DFT results

## GaN (gallium nitride), K$_{\mathrm{Ga}}$, charge 0, spin 1, about Cs symmetry, nucleus: Ga with 4 N at 1.92 to 1.94 Å, 1.94 Å from the atom with the most spin, mean of 2 alike
HSE06 results
e²qQ/h for ⁶⁹Ga: 16.0 MHz
η$_{Q}$: 0.75
spin density integrated over the atom's Voronoi cell: -0.007 electrons
s-projected spin magnetization within the atom's PAW sphere: -0.005 electrons
local p-channel spin population (PAW-sphere projection): -0.013 electrons
d-orbital spin population in the atom's PAW sphere: 0.007 electrons